First-principles data

[rev-vdW-DF2] orthorhombic Sr₂LiSi (Amm2): density of states N(E) averaged over approximately EF ± 0.2 eV = 0.719 states/eV per atom, ⟨vF⟩ = 2.750 10⁵ m/s
[LDA (VWN)] cubic AlGa₂ (Fd3̄m): density of states N(E) averaged over approximately EF ± 0.2 eV = 0.399 states/eV per atom
[HSE] tetragonal MgVGe (P4/nmm), at a pressure of 4 GPa: density of states N(E) averaged over approximately EF ± 0.2 eV = 0.424 states/eV per atom
[r²SCAN] tetragonal CaCdLaAg (P4mm): density of states N(E) averaged over approximately EF ± 0.2 eV = 0.761 states/eV per atom, ⟨vF⟩ = 3.701 10⁵ m/s, ħω_p (directional average) = 3.734 eV, unscreened plasma energy in the basal plane = 4.164 eV, ħω_p,c = 2.676 eV, ρ0λ averaged over transport directions = 16.70 10⁻¹⁶ Ω m²
[optB86b-vdW] tetragonal Ti₂Pt₂NiCuAl₂ (P4̄m2): density of states N(E) averaged over approximately EF ± 0.2 eV = 0.646 states/eV per atom
[GGA-PBEsol] trigonal CV₂ (P3̄m1), under uniaxial strain of +1.2% in the [112̄0] direction (remark: doubtful: the cells may differ in a second way, such as a distortion that only some of them made, so their differences needn't come from the stated change): density of states N(E) averaged over approximately EF ± 0.2 eV = 0.519 states/eV per atom, ⟨vF⟩ = 3.410 10⁵ m/s, stress along the uniaxial loading direction (positive for tension) = -1.389 GPa
[r2SCAN-L] orthorhombic RbNbSe₃ (Cmc2₁), keeping the RbNbS₃ lattice: density of states N(E) averaged over approximately EF ± 0.2 eV = 0.238 states/eV per atom
[GGA-PBEsol] monoclinic Ba₂N₂H (C2/c), (001) plane strained biaxially by +1%: density of states N(E) averaged over approximately EF ± 0.2 eV = 0.409 states/eV per atom, energy relative to the unstrained structure = 0.523 meV atom⁻¹, average in-plane normal stress (+ tensile, − compressive) = 0.442 GPa
[r²SCAN] cubic TiV₂Ru (F4̄3m), at a pressure of 9 GPa: density of states N(E) averaged over approximately EF ± 0.2 eV = 1.075 states/eV per atom, ⟨vF⟩ = 3.984 10⁵ m/s
[SCAN] HfPt2Si2 (I4/mmm): density of states N(E) averaged over approximately EF ± 0.2 eV = 0.589 states/eV per atom
[HSE] orthorhombic CoMn₃B₂ (Fmm2), keeping the PdMn₃B₂ lattice: density of states N(E) averaged over approximately EF ± 0.2 eV = 0.146 states/eV per atom, spin polarisation of the electronic states near the Fermi level = 60.51 %, largest local spin magnetic moment μ_spin = 3.779 Bohr magnetons
[WC] tetragonal TiNiCuSi₂ (I4̄m2): density of states N(E) averaged over approximately EF ± 0.2 eV = 0.382 states/eV per atom